First-principles data

| compound | case | theory | remark | change in the electron barrier on polarization switching (pointing away from the electrode minus toward it) [eV] |
|---|---|---|---|---|
| Mo/o-Hf0.5Zr0.5O2/Mo stack in short circuit ((001)-oriented Pca2_1 film, (110)-oriented metal) | 8-cation-layer monodomain film, cation-ordered, biaxially strained by -2%, sharp interfaces, bcc Mo electrodes strained to the film lattice, P referenced to cubic fluorite | TASK on r2SCAN+rVV10 geometries | the same calculation in r2SCAN+rVV10 missed its lab check; includes any change in the interface's bonding | -0.10 |